1. C dangling bond (backed by three Si) with N in place of the C near the interface of Al2O3 on 4H-SiC(0001), 1.1 Å into the 4H-SiC from interface 2, the C face, (000-1), of 4H-SiC against Al2O3: HSE06 hybrid DFT (remark: one site in one model; not checked against measurements) passivation reaction energy (negative if exothermic) exchanging atoms with N2 molecules and graphite (Fermi level at mid-gap of 4H-SiC) -3.01 eV
2. N incorporated in place of trivalent C (bonded to three Si) near the interface between SiO2 and basal-plane 4H-SiC, 1.0 Å into the 4H-SiC from interface 2, the C face, (000-1), of 4H-SiC against SiO2: HSE06 hybrid DFT (remark: one site in one model; not checked against measurements) passivation reaction energy (negative if exothermic) exchanging atoms with N2 molecules and graphite (Fermi level at mid-gap of 4H-SiC) -3.25 eV